Calculated properties

dissociation of adsorbed CH3O into adsorbed HCHO and H on Mo(110) | harmonic transition-state theory on RPBE//rev-vdW-DF2 | log10 k_fwd (s⁻¹) at 200 °C 4.0 | log10 k_fwd (s⁻¹) at 300 °C 5.6 | log10 k_fwd (s⁻¹) at 400 °C 6.6 | log10 of the reverse rate coefficient in s⁻¹ per surface site at 300 °C, for unit coverages of the reacting species 3.9
elementary step NH2NH* + * → NH2* + NH* on Ru(10-11) | harmonic transition-state theory on rev-vdW-DF2 (remark: this method missed its lab check on barriers) | log10 k_fwd (s⁻¹) at 200 °C 8.9 | log10 k_fwd (s⁻¹) at 300 °C 9.7 | log10 k_fwd (s⁻¹) at 400 °C 10.3 | log10 of the reverse rate coefficient in s⁻¹ per surface site at 300 °C, for unit coverages of the reacting species -7.4
CoH(PF3)(a) → CoH(a) + PF3(a), CoSi(100), Co/Si termination | harmonic transition-state theory on rev-vdW-DF2 (remark: this method missed its lab check on barriers; no saddle, as the path falls straight to the products) | log10 k_fwd (s⁻¹) at 200 °C 12.0 | log10 k_fwd (s⁻¹) at 300 °C 12.0 | log10 k_fwd (s⁻¹) at 400 °C 12.0 | log10 of the reverse rate coefficient in s⁻¹ per surface site at 300 °C, for unit coverages of the reacting species 12.3
dissociation of adsorbed AlF2 into adsorbed AlF and F on W(110) | harmonic transition-state theory on optB88-vdW//rev-vdW-DF2 (remark: the same calculation in rev-vdW-DF2 missed its lab check on barriers) | log10 k_fwd (s⁻¹) at 200 °C 7.4 | log10 k_fwd (s⁻¹) at 300 °C 8.3 | log10 k_fwd (s⁻¹) at 400 °C 9.0 | log10 of the reverse rate coefficient in s⁻¹ per surface site at 300 °C, for unit coverages of the reacting species 10.5
the reaction SiBr3* → SiBr2* + Br* on Si-terminated C49-TiSi2(021) (axes a < c < b) | harmonic transition-state theory on optB88-vdW//rev-vdW-DF2 (remark: the same calculation in rev-vdW-DF2 missed its lab check on barriers; the saddle is mainly another motion than the bond's breaking) | log10 k_fwd (s⁻¹) at 200 °C 9.0 | log10 k_fwd (s⁻¹) at 300 °C 9.6 | log10 k_fwd (s⁻¹) at 400 °C 10.0 | log10 of the reverse rate coefficient in s⁻¹ per surface site at 300 °C, for unit coverages of the reacting species 4.0
elementary step RhCl(PF3)2* + B* → Rh(PF3)2* + BCl* on Rh(111) | harmonic transition-state theory on optB88-vdW//rev-vdW-DF2 (remark: the same calculation in rev-vdW-DF2 missed its lab check on barriers) | log10 of the forward reaction rate per site in s⁻¹ at unit coverages and 200 °C 8.8 | log10 of the forward reaction rate per site in s⁻¹ at unit coverages and 300 °C 9.6 | log10 of the forward reaction rate per site in s⁻¹ at unit coverages and 400 °C 10.1 | log10 of the reverse rate coefficient in s⁻¹ per surface site at 300 °C, for unit coverages of the reacting species 5.6
elementary step CH3I* + * → CH3* + I* on Mo3Si(110) with Si termination | harmonic transition-state theory on r2SCAN+rVV10//rev-vdW-DF2 (remark: the same calculation in rev-vdW-DF2 missed its lab check on barriers) | log10 k_fwd (s⁻¹) at 200 °C 3.9 | log10 k_fwd (s⁻¹) at 300 °C 5.4 | log10 k_fwd (s⁻¹) at 400 °C 6.5 | log10 of the reverse rate coefficient in s⁻¹ per surface site at 300 °C, for unit coverages of the reacting species -5.6 | log10 of the reactive sticking coefficient at 300 °C -3.3
dissociation of adsorbed IrO(CH2CHCH2) into adsorbed Ir(CH2CHCH2) and O on Ir(211) | harmonic transition-state theory on optB88-vdW//rev-vdW-DF2 (remark: the same calculation in rev-vdW-DF2 missed its lab check on barriers; the barrier may be too low, as DFT didn't follow the whole path) | log10 k_fwd (s⁻¹) at 200 °C 9.3 | log10 k_fwd (s⁻¹) at 300 °C 10.1 | log10 k_fwd (s⁻¹) at 400 °C 10.6 | log10 of the reverse rate coefficient in s⁻¹ per surface site at 300 °C, for unit coverages of the reacting species 3.6
the reaction CH3C(C)OH* → CH3C(C)O* + H* on Ru/Si-terminated CsCl-type RuSi(110) | harmonic transition-state theory on r2SCAN+rVV10//rev-vdW-DF2 (remark: the same calculation in rev-vdW-DF2 missed its lab check on barriers) | log10 k_fwd (s⁻¹) at 200 °C 7.9 | log10 k_fwd (s⁻¹) at 300 °C 8.9 | log10 k_fwd (s⁻¹) at 400 °C 9.6 | log10 of the reverse rate coefficient in s⁻¹ per surface site at 300 °C, for unit coverages of the reacting species 8.7
fragmentation of surface-bound SiI3N(C(CH3)(NCH3))(CH3) into SiI3 and N,N'-dimethylacetamidinate (Me-amd) adsorbates on δ-Ni2Si(100) with nickel termination (lattice constants b < a < c), Me-amd: N,N'-dimethylacetamidinate | harmonic transition-state theory on optB88-vdW//rev-vdW-DF2 (remark: the same calculation in rev-vdW-DF2 missed its lab check on barriers; a lower, chelated state may have been missed; the path may rise further; only an estimate, as no saddle converged; further bonds break past the saddle) | log10 k_fwd (s⁻¹) at 200 °C 11.3 | log10 k_fwd (s⁻¹) at 300 °C 11.5 | log10 k_fwd (s⁻¹) at 400 °C 11.7
the reaction CHNH2* → CNH2* + H* on Al-terminated Al3Ti(110) | harmonic transition-state theory on rev-vdW-DF2 (remark: this method missed its lab check on barriers) | log10 k_fwd (s⁻¹) at 200 °C 8.6 | log10 k_fwd (s⁻¹) at 300 °C 9.4 | log10 k_fwd (s⁻¹) at 400 °C 10.0 | log10 of the reverse rate coefficient in s⁻¹ per surface site at 300 °C, for unit coverages of the reacting species 9.6
hydrogen abstraction from CH3OH* by acac*, yielding CH3O* and Hacac*, on Pt(111), Hacac: acetylacetone (enol), acac: acetylacetonate | harmonic transition-state theory on rev-vdW-DF2 (remark: this method missed its lab check on barriers) | log10 of the forward reaction rate per site in s⁻¹ at unit coverages and 200 °C 9.8 | log10 of the forward reaction rate per site in s⁻¹ at unit coverages and 300 °C 10.2 | log10 of the forward reaction rate per site in s⁻¹ at unit coverages and 400 °C 10.5 | log10 of the reverse rate coefficient in s⁻¹ per surface site at 300 °C, for unit coverages of the reacting species 13.1